Computed values

* TiMoTc2 (Fm-3m), (311) face: DFT-r2SCAN surface energy σ 3.31 J/m^2
* AgMg2GaS4 (I-42m): r2SCAN+rVV10 density 3.36 g/cc, energy above the convex hull of competing phases 27 meV per atom, crystal binding energy relative to isolated atoms 3.90 eV/atom
* chalcopyrite CuAlS2, (211) face: r2SCAN+rVV10 surface energy σ 0.97 J/m^2
* ScHfRh2 (Fm-3m), (211) surface: DFT-r2SCAN surface energy σ 1.79 J/m^2
* Ba2WO5 (Pnma), gap: HSE06, wavelength: 589, thickness: 500: an independent-particle absorption spectrum (r2SCAN, shifted to HSE06's gap) calculated energy of the absorption threshold above the fundamental gap 0.08 eV, index of refraction n for 589 nm light 2.12, optical birefringence at 589 nm 0.037
* wurtzite MgTe: Boltzmann equation in r2SCAN+rVV10 fraction of the phonon thermal conductivity carried by interband tunneling at 300 K (r2SCAN BTE) 0.00 %, ratio of maximum to minimum directional lattice thermal conductivity at 300 K from the Boltzmann transport equation with the r2SCAN functional 1.20, 300 K lattice thermal conductivity (LTC) in the lowest-κ direction from r2SCAN Boltzmann transport calculations 12.61 W/m-K, mean phonon Γ/ω at 300 K (r2SCAN BTE) 0.90 %, average lattice thermal conductivity at 300 K (r2SCAN+rVV10) 13.4 W/m-K
* Cu2ZnSiSe2S2 (C2), temperature: 300, mass of: S, mass: 79.0: Boltzmann equation in r2SCAN, with S's mass set to 79 wave-like tunneling fraction of the lattice thermal conductivity at 300 K from the Boltzmann transport equation in r2SCAN with the mass of one element altered 2.34 %, four-phonon contribution to the total scattering rate of heat-carrying phonons at 300 K with one element's mass modified (BTE, r2SCAN) 11.9 %, mean free path above which phonons carry half of the heat at 300 K (Boltzmann transport equation, r²SCAN, altered mass for one element) 140.1 nm, lattice thermal conductivity along the a axis at 300 K from the Boltzmann transport equation in r2SCAN with the atomic mass of one element changed 5.50 W/m-K, phonon thermal conductivity along the b axis at T = 300 K from r²SCAN Boltzmann transport calculations with the mass of one atomic species modified 5.51 W/m-K, c-axis lattice thermal conductivity at 300 K from the Boltzmann transport equation in r2SCAN with the atomic mass of one element altered 5.55 W/m-K
* Ba4InO (Cmcm): vdW-DF-cx (remark: the magnetic order is undecided) max. atomic moment 0.05 μ_B, saturation magnetization 0.06 T, abs(P(EF)) 45 %